Calculated properties

- monoclinic Cu2 S4 Sn1 Zn1 (space group Pm): r2SCAN density 4.72 g/cm3, energy above the lowest-energy combination of other phases 87 meV/atom, cohesive energy (E_coh) 3.53 eV atom⁻¹ [experimental value: Cu2 S4 Sn1 Zn1 (kesterite, I-4): density = 4.564 g/cm³ (300 K, X-ray)]
- monoclinic Cs2 Li1 S4 Sb1 (space group C2): PBE density 3.13 g/cm3, energy above the lowest-energy combination of other phases 0 meV/atom, cohesive energy (E_coh) 3.16 eV atom⁻¹
- rhombohedral Ba8 O24 Pd1 Te5 (space group R3m): r2SCAN density 6.12 g/cm3, cohesive energy (E_coh) 4.67 eV atom⁻¹
- cubic Ba2 Ni1 O6 U1 (space group Fm-3m): r2SCAN density 7.66 g/cm3, energy above the lowest-energy combination of other phases -13 meV/atom, cohesive energy (E_coh) 6.07 eV atom⁻¹
- tetragonal Br4 Mn1 Rb2 (space group I4/mmm): r2SCAN density 3.73 g/cm3, energy above the lowest-energy combination of other phases 4 meV/atom, cohesive energy (E_coh) 3.12 eV atom⁻¹
- monoclinic K2 O4 S1 (space group C2/m), spin-paired calculation: PBE density 2.47 g/cm3, cohesive energy (E_coh) 4.31 eV atom⁻¹ [experimental value: K2 O4 S1 (arcanite, Pnma): density = 2.66 g/cm³]
- tetragonal F4 Na1 Y1 (space group I4_1/amd): r2SCAN density 4.00 g/cm3, energy above the lowest-energy combination of other phases 18 meV/atom, cohesive energy (E_coh) 5.43 eV atom⁻¹ [experimental value: F4 Na1 Y1 (β, fluorite structure, Fm-3m): density = 3.87 g/cm³ (298 K)]
- orthorhombic Ca2 P2 Zn1 (space group Cmc2_1): LAK density 3.08 g/cm3, energy above the lowest-energy combination of other phases -52 meV/atom